First-principles data

Crystal	Symmetry	Case	Theory	Result
ZrSnO₄	P2/c	-	r2SCAN meta-GGA	cell volume per atom 12.2 A^3/atom
Sr2Ir5Ga2	R-3m	(01-18) surface	r2SCAN meta-GGA	surface formation energy 1.57 J m-2
ordered W₀.₅Mo₀.₅Se₂	Pm	-	HSE06+D3	ΔEf -0.70 eV per atom
OsPt3Sb3As3Te2	P1	-	r²SCAN+rVV10	ΔEf -0.39 eV per atom